compound, functional, remark, electron barrier [eV], hole barrier [eV]
interface between Dy and CdTe(110), r2SCAN with HSE06 band edges, this method failed a lab check: a barrier's change between two contacts on one III–V crystal; this method failed a lab check: a barrier's change between two nitrides or other such compounds on Si or Ge; 4f levels left out, -0.12, 1.37